Formula  Symmetry  Case  Functional  Remark  Result
Ta5Au  Cmmm, no. 65  -  EAM (force field)  doubtful: it relaxed to a cell whose proportions differ from the given one's by over 8%  B0 176 GPa
YPb2SbO6  C2/m, no. 12  -  r²SCAN  -  a-axis length 10.04 angstrom; b 5.854 angstrom; lattice parameter c 5.953 angstrom
Y3InIr4O14  R-3m, no. 166  -  HSE  -  V/N 11.6 Å³/atom
LiAlP2S6  C2/c, no. 15  free-standing 2D crystal, 1 ML  HSEsol  -  computed E_gap 3.93 eV
SrLaAg10  Pmmm, no. 47  substitutional zinc impurity at the silver site (site 2 of 5), sublattice concentration 1/20  r²SCAN  -  a-axis length 4.608 angstrom; b 5.703 angstrom; lattice parameter c 9.704 angstrom; doped-site bond distance d_avg, averaged over the 8 nearest neighbours 2.774 angstrom; per-atom volume change ΔV/V0 -0.786 %
ordered Ga0.375Al0.625Sb  R3m, no. 160  -  HSE  -  ΔHf -0.27 eV/atom
SrAcO2I  I4mm, no. 107  substitutional tellurium impurity at the iodine site, sublattice concentration 1/5  SCAN  -  net magnetic moment of the simulation cell (spin only) 1 Bohr magnetons; maximum local spin moment 0.380 Bohr magnetons
cubic perovskite BaNbO3  Pm-3m  -  mBEEF  doubtful  electronic density of states near the Fermi level (within about 0.4 eV) 0.294 states/eV per atom
Ti3Sn  Pm-3m, no. 221  substitutional lutetium impurity at the tin site, sublattice concentration 1/8  r2SCAN+SOC  -  ΔE_sub 2.32 eV
RuNiGaAl  Pmmm  -  PBEsol+DMFT  -  max. long-lived d moment (PM state) 0.048 Bohr magnetons; largest instantaneous d-shell magnetic moment 1.387 Bohr magnetons
BaReF6  R-3m  -  GGA-PBEsol  -  C44 19.45 GPa; maximum local spin moment 1.692 Bohr magnetons; VRH Poisson's ratio 0.321; longitudinal sound velocity vl (polycrystalline) 3.704 km s⁻¹; transverse sound velocity vt of the polycrystalline aggregate 1.903 km s⁻¹; Debye temperature from elastic constants 258.8 K
Ca3Pd2Au7  C2/m  (100) surface, 13.5 Å film  HSE  doubtful: it includes the strain energy of another functional's geometry  specific surface energy 0.89 J/m^2
MgAgCl3  R-3  (10-11) surface, 10.7 Å film  r²SCAN  -  electron affinity χ 3.60 eV
FrTl3I4  Cmmm  neutral Tl-on-I antisite (next to 1 Fr and 5 Tl), 32-atom cell, from the pure elements  r²SCAN  -  E_f 3.62 eV
TiSnPtSe6  P312  -  HSE  -  computed E_gap 0.86 eV
FeSi  Pm-3m, no. 221  -  GGA-PBEsol  -  V/N 10.2 Å³/atom